Computed values

## Al (space group Fm-3m), Mn on Al's site
RPBE results
local moment on the solute: 2.6 μB
change in the total moment from the defect: 2.5 μB

## HfO<sub>2</sub> in the tetragonal P42/nmc phase with 6.25% cerium substitution on the cation sublattice, 0 GPa, Hf<sub>30</sub>Ce<sub>2</sub>O<sub>64</sub> quasirandom supercell, single configuration
GGA-PBEsol results
remark: the same calculation in r2SCAN+rVV10 missed its lab check; functionals disagree widely
mean static permittivity (at fixed strain): 76.2
lowest principal static permittivity (at fixed strain): 19.7
middle principal static permittivity (at fixed strain): 100.6
highest principal static permittivity (at fixed strain): 108.4

## oxygen-vacancy–nitrogen complex near the interface of an amorphous HfO<sub>2</sub> film on amorphous InGa<sub>3</sub>Zn<sub>2</sub>O<sub>8</sub>, in the amorphous HfO<sub>2</sub>, 2.0 Å away from interface 1
HSE results
remark: one site in one model; this method missed its lab check
isotropic N-14 hyperfine coupling of the atom with the most spin (charge state +2): 30.0 MHz

## zinc blende AlN with Cr on 25% of the cation sites, stress-free, one quasi-random Al36Cr12N48 cell
GGA-PBEsol results
remark: not checked against measurements; an electronic state is unsure
lattice constant a: 4.387 Å

## gaseous CF3CH2OH⁻, doublet, in loosely held pieces, anion of: 2,2,2-trifluoroethanol
ωB97X-D3(BJ) results
remark: the ion is at best metastable
shortest C-O distance: 1.365 Å
shortest O-H distance: 1.131 Å
shortest C-H distance: 1.102 Å
C-C distance: 1.516 Å
shortest C-F distance: 1.344 Å

## wurtzite AlN doped with 8.33% In on the cation sites, (0001) epitaxial film, biaxial strain of 0%, alloy modelled by one Al<sub>44</sub>In<sub>4</sub>N<sub>48</sub> SQS, spatially uniform P reversal passing through hexagonal BN-like layers
r2SCAN+rVV10 results
volume per cation site (at the transition state): 19.29 Å³
c/a ratio (at the transition state): 1.441
calculated band gap (at the transition state): 3.49 eV

## CHCN adsorbed on the Ni(111) surface
optB88-vdW//rev-vdW-DF2 results
remark: the same calculation in rev-vdW-DF2 missed its lab check
formation energy (against CH4(g), NH3(g) and H2(g)): 3.41 eV

## AlEt3 adsorbed on dried amorphous SiO2, with strained, exposed Si and 1.4 free OH per nm², intact molecule, surface coverage 0.69 nm^-2
r2SCAN+rVV10 results
remark: this method missed its lab check; one small patch, and a learned potential made the glass; counts from the monomer, though the vapour can be largely dimers; the surface is metastable, as it has a lower form; at best metastable, as a reacted form is lower in r2SCAN+rVV10
adsorption energy (negative if bound): -1.21 eV

## wurtzite BeO, Ru interstitial (Ru<sub>i</sub>)
HSE results
distance from the Ru atom to its nearest neighbour, O (charge +4): 1.86 Å
distance from the Ru atom to its nearest neighbour, O (charge +3): 1.94 Å
distance from the Ru atom to its nearest neighbour, O (charge +2): 2.01 Å
distance from the Ru atom to its nearest neighbour, O (charge +1): 2.04 Å
distance from the Ru atom to its nearest neighbour, Be (charge 0): 1.89 Å
distance from the Ru atom to its nearest neighbour, Be (charge -1): 1.86 Å

## non-crystalline Al<sub>2</sub>O<sub>3</sub>, one Kr atom, at the minimum-energy site of one simulation cell, centre 2.25 Å from the closest atom of the guest-free glass, closest contact Kr···O = 2.58 Å
r2SCAN on r2SCAN+rVV10 geometries results
remark: not checked against measurements; a learned potential made the glass
solution energy (from the free gas, negative if bound): 2.05 eV

## gas-phase dissociative ionization e⁻ + SiH3(OPh) → SiH3 + OPh⁺ + 2 e⁻
CCSD(T)//ωB97X-D3(BJ) results
remark: not checked against measurements
thermochemical threshold energy at 0 K: 12.52 eV

## cleavage of the SnH<sub>2</sub>–vinyl bond upon electron attachment to the isolated molecule to give SnH<sub>2</sub> and the C<sub>2</sub>H<sub>3</sub>⁻ anion
r2SCAN-D4//ωB97X-D3(BJ) results
remark: not checked against measurements
thermochemical threshold energy at 0 K: 1.58 eV

## Si-site vacancy at the Si/Ti-terminated surface of the Mn<sub>5</sub>Si<sub>3</sub>-type Ti<sub>5</sub>Si<sub>3</sub>(10-11) slab, bulk-terminated, minimum-surface-energy termination
GGA-PBEsol results
remark: not checked against measurements; uses lower magnetic states in which it wasn't relaxed
effective formation energy (against the bulk, stoichiometric crystal at 300 °C): 0.30 eV

## rutile TiO<sub>2</sub> (space group P4<sub>2</sub>/mnm, #136), substitutional F impurity at the O site (FO), charge 0, spin 1/2, about Cs symmetry, nucleus: O with 3 Ti at 1.88 to 1.98 Å, 1.98 Å from the atom with the most spin
HSE results
remark: the sign means little, as η is near 1
quadrupole coupling eQVzz/h of ¹⁷O: 1.22 MHz
field-gradient asymmetry η: 0.91

## Al diffusion along the coincidence interface of Cu(111) with β-Si3N4(0001), 9:1 lattice match, 0° rotation, strains of -0.3% and -0.3% in Si<sub>3</sub>N<sub>4</sub>
RPBE results
remark: the same calculation in r2SCAN missed its lab check; an idealized interface
segregation energy from its most stable site in bulk Cu (negative if bound): -0.34 eV

## clean Au(111), ordered monolayer of the thiol C4H10S (R-SH → RS* + ½ H2, R = butyl)
BEEF-vdW on rev-vdW-DF2 geometries results
remark: this kind of calculation missed its lab check; without the metal adatoms that real thiolates bind; without the herringbone reconstruction
packing density with the lowest energy per molecule (out of 3.92, 4.58 and 5.49): 3.92 molecules/nm²